- N1 Zr1 [Fm-3m, #225], iron-for-zirconium substitution (Fe(Zr)): r2SCAN Bader charge of Fe 1.07 e, magnetic moment of Fe 3.22 μB, relaxation volume -3.3 Å³, shortest Fe-N distance 2.31 Å
- Ru1 Ti1 [Pm-3m, #221], vacancy-assisted iron migration, substituting for Ru, as a complex with a vacant Ru site: r2SCAN Bader charge of Fe (in the lowest state) -1.23 e, magnetic moment of Fe (in the lowest state) 0.65 μB, relaxation volume (in the lowest state) -6.7 Å³, shortest Fe-Ti distance (in the lowest state) 2.61 Å, shortest Fe-Ru distance (in the lowest state) 3.04 Å